DFT results

According to HSE06 on r2SCAN geometries, S_N at the (0001) extrinsic stacking fault in hexagonal GaN (gallium(III) nitride) (P6₃mc) (net charge +1 e) (remark: not checked against measurements) has a dopant segregation energy at the site closest to the fault plane, taken from the side of the polar fault with the lower dopant energy, negative values meaning segregation is favored of 0.124 eV and a dopant segregation energy at the most favorable site near the fault, taken from the side of the polar fault with the lower dopant energy, negative values meaning segregation is favored of -0.029 eV.
According to RPBE on r2SCAN geometries, Hf_Ta at the (112) CTB in cubic Ta (tantalum metal) (Im3̄m) (laterally displaced from the ideal structure) (remark: not checked against measurements) has a segregation energy at the site closest to the fault plane (negative = bound) of -0.129 eV.
According to BEEF-vdW on rescaled rev-vdW-DF2 geometries, Co/Si-terminated CoSi(100) with one Si atom 3.0 Å below the surface replaced by Ga (remark: the same calculation in rev-vdW-DF2 missed its lab check on pure metals) has an impurity segregation energy, E(this site) − E(same site type 4.4 Å deep) of 0.00 eV.
According to HSE06 on r2SCAN geometries, Ti on Si's site at the antiphase boundary on (110) in SiC (F-43m) (after sliding sideways from the ideal structure, charge 0) (remark: not checked against measurements; the reference site may not be converged) has a segregation energy at the site closest to the fault plane (negative = bound) of 0.403 eV and an E_seg at the most stable site near the fault, negative for binding of -0.328 eV.
According to r2SCAN, As substituting for N at an intrinsic stacking fault (ISF) on (111) in cubic BN (boron nitride) (F4̄3m) (net charge 0 e) (remark: not checked against measurements) has a segregation energy at the site closest to the fault plane (negative = bound) of -0.235 eV and a change in fault energy per 1% of sites, estimated for a dilute random solid solution of -2.2 mJ/m².
At the PBEsol on r2SCAN geometries level, Cr_Rh at the (110) APB in cubic RhAl (rhodium aluminide) (Pm3̄m) (displacement vector 1/2[11̄1], after lateral displacement from the ideal structure) (remark: not checked against measurements) shows a segregation energy at the site closest to the fault plane (negative = bound) of -0.154 eV.
At the r2SCAN (VASP) level, Sb on Ga's site at the coherent twin boundary on (111) in GaAs (F-43m) (a rotation twin, charge 0) (remark: not checked against measurements) shows a segregation energy at the site closest to the fault plane (negative = bound) of -0.082 eV, an E_seg at the most stable site near the fault, negative for binding of -0.190 eV and a change in the fault energy per 1% of sites (of the Ga sites, estimated for a dilute random solution) of -2.4 mJ/m².
According to r2SCAN, Ta on Nb's site at the top of the slip by 1/2[1-11] on (110) in Nb (Im-3m) (remark: not checked against measurements) has a segregation energy at the site closest to the fault plane (negative = bound) of 0.025 eV, an E_seg at the most stable site near the fault, negative for binding of -0.005 eV and a change in fault energy per 1% of sites, estimated for a dilute random solid solution of 0.8 mJ/m².
According to r2SCAN, Cd_Zn at the (111) CTB in cubic ZnSe (zinc(II) selenide) (F4̄3m) (rotational twin, charge state 0) (remark: not checked against measurements) has a segregation energy at the site closest to the fault plane (negative = bound) of -0.014 eV and a change in fault energy per 1% of sites, estimated for a dilute random solid solution of -0.1 mJ/m².
At the PBEsol on r2SCAN geometries level, Pb substituting for Cu at an intrinsic stacking fault (ISF) on (111) in cubic Cu (copper) (Fm3̄m) (remark: not checked against measurements) shows a segregation energy at the site closest to the fault plane (negative = bound) of -0.105 eV.
At the HSE06 on r2SCAN geometries level, P_As at the (110) APB in cubic AlAs (aluminum arsenide) (F4̄3m) (with an in-plane translation away from the ideal structure, q = 0) (remark: not checked against measurements; the reference site may not be converged) shows a segregation energy at the site closest to the fault plane (negative = bound) of 0.070 eV and an E_seg at the most stable site near the fault, negative for binding of -0.034 eV.
According to r2SCAN (VASP), Ca substituting for In at an intrinsic stacking fault (ISF) on (111) in cubic InAs (indium(III) arsenide) (F4̄3m) (net charge -1 e) (remark: not checked against measurements; uncertain by about 0.005 eV from the potential step across the fault) has a dopant segregation energy at the site closest to the fault plane, taken from the side of the polar fault with the lower dopant energy, negative values meaning segregation is favored of -0.072 eV.
According to HSE06 on r2SCAN geometries, Te_C at the (111) CTB in cubic C (carbon) (Fd3̄m) (net charge 0 e) (remark: not checked against measurements; a lower structure may be missing) has a segregation energy at the site closest to the fault plane (negative = bound) of -0.483 eV and an E_seg at the most stable site near the fault, negative for binding of -0.624 eV.
According to r2SCAN (VASP), Tl on Al's site at the intrinsic stacking fault on (111) in AlSb (F-43m) (charge 0) (remark: not checked against measurements) has a segregation energy at the site closest to the fault plane (negative = bound) of -0.020 eV.
According to r2SCAN, substitutional Ga on the Ru site at the maximum of the generalized stacking fault energy (GSFE) curve for 1/3[11̄00] slip on the (0001) plane in hexagonal Ru (ruthenium metal) (P6₃/mmc) (remark: not checked against measurements; the reference site may not be converged) has a segregation energy at the site closest to the fault plane (negative = bound) of -0.591 eV and a change in fault energy per 1% of sites, estimated for a dilute random solid solution of -21.8 mJ/m².
According to r2SCAN, substitutional Sb on the W site at the maximum of the generalized stacking fault energy (GSFE) curve for 1/2[11̄1] slip on the (110) plane in cubic W (tungsten) (Im3̄m) (remark: not checked against measurements) has a segregation energy at the site closest to the fault plane (negative = bound) of -1.148 eV and a change in fault energy per 1% of sites, estimated for a dilute random solid solution of -48.3 mJ/m².
According to RPBE on rescaled r2SCAN geometries (VASP), In substituting for Au at an intrinsic stacking fault (ISF) on (111) in cubic Au (gold) (Fm3̄m) (remark: not checked against measurements) has a segregation energy at the site closest to the fault plane (negative = bound) of -0.058 eV.
At the PBEsol on r2SCAN geometries level, Si_Al at the (110) APB in cubic IrAl (Pm3̄m) (displacement vector 1/2[11̄1], after lateral displacement from the ideal structure) (remark: not checked against measurements; the reference site may not be converged) shows a segregation energy at the site closest to the fault plane (negative = bound) of -0.903 eV.
According to PBEsol on r2SCAN geometries, Ru-site Pt at the (110) generalized stacking fault, at the energy maximum along the [001] slip path, in cubic RuAl (ruthenium aluminide) (Pm3̄m) (remark: not checked against measurements; the reference site may not be converged; the straight path's top, though a path that relaxes sideways is lower) has a segregation energy at the site closest to the fault plane (negative = bound) of 0.226 eV and an E_seg at the most stable site near the fault, negative for binding of -0.017 eV.
According to HSE06 on r2SCAN geometries, As_N at the (0001) I2 stacking fault in hexagonal AlN (aluminum nitride) (P6₃mc) (net charge 0 e) (remark: not checked against measurements) has a segregation energy at the site closest to the fault plane (negative = bound) of -0.332 eV.
According to r2SCAN, Mn_Ni at the (112) APB in cubic NiAl (nickel monoaluminide) (Pm3̄m) (displacement vector 1/2[111̄]) (remark: not checked against measurements) has a segregation energy at the site closest to the fault plane (negative = bound) of -0.628 eV.
At the r2SCAN (VASP) level, Ni_Al at the (111) CTB in cubic Al (aluminum) (Fm3̄m) (remark: not checked against measurements) shows a segregation energy at the site closest to the fault plane (negative = bound) of 0.023 eV and an E_seg at the most stable site near the fault, negative for binding of -0.020 eV.
According to PBEsol on rescaled r2SCAN geometries (VASP), the Al vacancy at the (111) coherent twin boundary in cubic Al₃Sc (scandium trialuminide) (Pm3̄m) (twinned by reflection) (remark: not checked against measurements) has a segregation energy at the site closest to the fault plane (negative = bound) of -0.137 eV.
According to HSE06 on r2SCAN geometries (VASP), interstitial Ar at the intrinsic stacking fault on (111) in Ge (Fd-3m) (charge 0) (remark: not checked against measurements) has a segregation energy at the lowest-energy site in the fault (negative = bound) of -1.403 eV.